tetragonal intermetallic Ni$_6$RhPt (P4/mmm) by DFT (r2SCAN) => ⟨q$_{Bader}$⟩(Ni) 0.17 e, ⟨q$_{Bader}$⟩(Rh) -0.33 e, ⟨q$_{Bader}$⟩(Pt) -0.70 e
monoclinic BaAg$_2$SiSe$_2$S$_2$ (C2) by r2SCAN+rVV10 => ⟨q$_{Bader}$⟩(Ag) 0.36 e, ⟨q$_{Bader}$⟩(Ba) 1.51 e, ⟨q$_{Bader}$⟩(Si) 2.49 e, ⟨q$_{Bader}$⟩(Se) -1.10 e, ⟨q$_{Bader}$⟩(S) -1.25 e
monoclinic C$_9$H$_4$BrN$_3$S$_2$ (P2$_1$/c) by r2SCAN+rVV10 => ⟨q$_{Bader}$⟩(C) 0.20 e, ⟨q$_{Bader}$⟩(H) 0.10 e, ⟨q$_{Bader}$⟩(N) -1.32 e, ⟨q$_{Bader}$⟩(S) 0.91 e, ⟨q$_{Bader}$⟩(Br) -0.04 e
hexagonal intermetallic Zr$_2$Zn$_2$GaAl (P-6m2) by DFT (r2SCAN) => ⟨q$_{Bader}$⟩(Zr) 1.28 e, ⟨q$_{Bader}$⟩(Zn) -1.08 e, ⟨q$_{Bader}$⟩(Ga) -0.78 e, ⟨q$_{Bader}$⟩(Al) 0.38 e
tetragonal CuSb$_2$Xe$_4$F$_{20}$ (I-4) by r2SCAN+U+rVV10 => ⟨q$_{Bader}$⟩(Cu) 1.48 e, ⟨q$_{Bader}$⟩(Sb) 3.40 e, ⟨q$_{Bader}$⟩(Xe) 1.29 e, ⟨q$_{Bader}$⟩(F) -0.67 e
C10H14ClN3O2 (Cc) by r2SCAN+rVV10 => ⟨q$_{Bader}$⟩(C) 0.30 e, ⟨q$_{Bader}$⟩(H) 0.31 e, ⟨q$_{Bader}$⟩(O) -1.26 e, ⟨q$_{Bader}$⟩(N) -1.36 e, ⟨q$_{Bader}$⟩(Cl) -0.77 e
Hf6IrBi2 (P-62m) by DFT (r2SCAN) => ⟨q$_{Bader}$⟩(Hf) 1.03 e, ⟨q$_{Bader}$⟩(Ir) -2.84 e, ⟨q$_{Bader}$⟩(Bi) -1.68 e
half-Heusler ZrNiSb by DFT (r2SCAN) => ⟨q$_{Bader}$⟩(Zr) 1.50 e, ⟨q$_{Bader}$⟩(Ni) -0.81 e, ⟨q$_{Bader}$⟩(Sb) -0.70 e
monoclinic Rb$_2$ThPuSe$_4$ (rubidium thorium plutonium selenide) (P2/m) by r2SCAN+rVV10 => ⟨q$_{Bader}$⟩(Rb) 0.78 e, ⟨q$_{Bader}$⟩(Th) 2.16 e, ⟨q$_{Bader}$⟩(Pu) 1.55 e, ⟨q$_{Bader}$⟩(Se) -1.32 e
monoclinic intermetallic Au$_3$In$_2$Sn$_2$ (C2/m) by DFT (r2SCAN) => ⟨q$_{Bader}$⟩(Au) -0.82 e, ⟨q$_{Bader}$⟩(In) 0.74 e, ⟨q$_{Bader}$⟩(Sn) 0.48 e
NbPd2Pt2 (C2/m) by DFT (r2SCAN) => ⟨q$_{Bader}$⟩(Nb) 1.62 e, ⟨q$_{Bader}$⟩(Pd) -0.23 e, ⟨q$_{Bader}$⟩(Pt) -0.58 e
tetragonal intermetallic La$_2$PdPt$_4$Zn$_3$ (P-4m2) by DFT (r2SCAN) => ⟨q$_{Bader}$⟩(La) 1.68 e, ⟨q$_{Bader}$⟩(Pd) -0.34 e, ⟨q$_{Bader}$⟩(Pt) -1.01 e, ⟨q$_{Bader}$⟩(Zn) 0.34 e
triclinic U$_3$O$_8$(OH)$_2$ (P-1) by DFT (r2SCAN) => ⟨q$_{Bader}$⟩(U) 3.06 e, ⟨q$_{Bader}$⟩(O) -1.05 e, ⟨q$_{Bader}$⟩(H) 0.63 e
monoclinic Tl$_2$PbPaBr$_8$ (thallium lead protactinium bromide) (P2/m) by r2SCAN+rVV10 => ⟨q$_{Bader}$⟩(Tl) 0.70 e, ⟨q$_{Bader}$⟩(Pb) 1.22 e, ⟨q$_{Bader}$⟩(Pa) 2.31 e, ⟨q$_{Bader}$⟩(Br) -0.62 e
C11H11NOS2 (P-1) by r2SCAN+rVV10 => ⟨q$_{Bader}$⟩(C) 0.11 e, ⟨q$_{Bader}$⟩(H) 0.09 e, ⟨q$_{Bader}$⟩(O) -1.17 e, ⟨q$_{Bader}$⟩(N) -1.33 e, ⟨q$_{Bader}$⟩(S) 0.12 e
PdSb2 (Pa-3) by DFT (r2SCAN) => ⟨q$_{Bader}$⟩(Pd) -0.53 e, ⟨q$_{Bader}$⟩(Sb) 0.27 e
ErCu4Ag (F-43m) by DFT (r2SCAN) => ⟨q$_{Bader}$⟩(Er) 1.59 e, ⟨q$_{Bader}$⟩(Cu) -0.30 e, ⟨q$_{Bader}$⟩(Ag) -0.41 e
orthorhombic Fe$_2$Ni$_5$Si (iron nickel silicide) (Pbam) by DFT (r2SCAN) => ⟨q$_{Bader}$⟩(Fe) 0.51 e, ⟨q$_{Bader}$⟩(Ni) -0.24 e, ⟨q$_{Bader}$⟩(Si) 0.20 e
orthorhombic CeCuInS$_3$ (cerium copper indium sulfide) (Cmcm) by DFT (r2SCAN) => ⟨q$_{Bader}$⟩(Ce) 1.91 e, ⟨q$_{Bader}$⟩(Cu) 0.47 e, ⟨q$_{Bader}$⟩(In) 0.74 e, ⟨q$_{Bader}$⟩(S) -1.04 e
monoclinic ZrFe$_3$Si$_2$ (zirconium iron silicide) (C2/m) by DFT (r2SCAN) => ⟨q$_{Bader}$⟩(Zr) 1.62 e, ⟨q$_{Bader}$⟩(Fe) -0.15 e, ⟨q$_{Bader}$⟩(Si) -0.58 e
Fr2Pu3O8(TeO3)2 (P-1) by r2SCAN+U => ⟨q$_{Bader}$⟩(Fr) 0.93 e, ⟨q$_{Bader}$⟩(Pu) 2.76 e, ⟨q$_{Bader}$⟩(Te) 2.33 e, ⟨q$_{Bader}$⟩(O) -1.06 e
tetragonal CaCrRhP$_2$ (calcium chromium rhodium phosphide) (I-4m2) by DFT (r2SCAN) => ⟨q$_{Bader}$⟩(Ca) 1.39 e, ⟨q$_{Bader}$⟩(Cr) 0.83 e, ⟨q$_{Bader}$⟩(Rh) -0.54 e, ⟨q$_{Bader}$⟩(P) -0.84 e
orthorhombic YMoSi (yttrium molybdenum silicide) (Pnma) by DFT (r2SCAN) => ⟨q$_{Bader}$⟩(Y) 1.56 e, ⟨q$_{Bader}$⟩(Mo) -0.18 e, ⟨q$_{Bader}$⟩(Si) -1.38 e
triclinic K$_4$SnGeSe$_6$ (P1) by r2SCAN+rVV10 => ⟨q$_{Bader}$⟩(K) 0.82 e, ⟨q$_{Bader}$⟩(Sn) 1.25 e, ⟨q$_{Bader}$⟩(Ge) 1.03 e, ⟨q$_{Bader}$⟩(Se) -0.93 e
monoclinic La$_2$B$_5$ (lanthanum boride) (C2/c) by DFT (r2SCAN) => ⟨q$_{Bader}$⟩(La) 1.32 e, ⟨q$_{Bader}$⟩(B) -0.53 e
Sc2Ag (I4/mmm) by DFT (r2SCAN) => ⟨q$_{Bader}$⟩(Ag) -1.84 e
In5Te3 (Cmcm) by r2SCAN+rVV10 => ⟨q$_{Bader}$⟩(In) 0.45 e, ⟨q$_{Bader}$⟩(Te) -0.75 e
orthorhombic Sr$_2$SnN$_2$ (strontium tin nitride) (Cmce) by DFT (r2SCAN) => ⟨q$_{Bader}$⟩(Sr) 1.45 e, ⟨q$_{Bader}$⟩(Sn) 0.59 e, ⟨q$_{Bader}$⟩(N) -1.74 e
orthorhombic Sc$_3$IrGe$_3$ (scandium iridium germanide) (Cmcm) by DFT (r2SCAN) => ⟨q$_{Bader}$⟩(Sc) 1.53 e, ⟨q$_{Bader}$⟩(Ir) -1.52 e, ⟨q$_{Bader}$⟩(Ge) -1.03 e
Y2Zn15Ga2 (R-3m) by DFT (r2SCAN) => ⟨q$_{Bader}$⟩(Y) 1.62 e, ⟨q$_{Bader}$⟩(Zn) -0.18 e, ⟨q$_{Bader}$⟩(Ga) -0.25 e
tetragonal BaMgAu$_5$Si$_2$ (barium magnesium gold silicide) (P4/mmm) by DFT (r2SCAN) => ⟨q$_{Bader}$⟩(Ba) 1.44 e, ⟨q$_{Bader}$⟩(Mg) 1.62 e, ⟨q$_{Bader}$⟩(Au) -1.01 e, ⟨q$_{Bader}$⟩(Si) 1.00 e
Mg2FeNi5B2 (P4/mbm) by DFT (r2SCAN) => ⟨q$_{Bader}$⟩(Mg) 1.62 e, ⟨q$_{Bader}$⟩(Fe) 0.27 e, ⟨q$_{Bader}$⟩(Ni) -0.52 e, ⟨q$_{Bader}$⟩(B) -0.46 e